MGGAC predicts that platinum diphosphide (C2/c) has an effective mass of electrons of 0.13 mₑ.